First-principles data

CrB-type niobium monoboride was studied in DFT (r2SCAN), where its phonon energy at 50% accumulation of the 77 K electrical resistivity equals 27 meV.
YPt2In (space group P63/mmc) was studied in DFT (r2SCAN), where its phonon energy at 50% accumulation of the 77 K electrical resistivity equals 10 meV.
La3SnTe2 (space group Immm) was studied in PBEsol with spin–orbit coupling, where its phonon energy at 50% accumulation of the 77 K electrical resistivity equals 13 meV.
Within DFT (r2SCAN), DyMg3 (space group Fm-3m) is found to have a phonon energy at 50% accumulation of the 77 K electrical resistivity of 8.0 meV.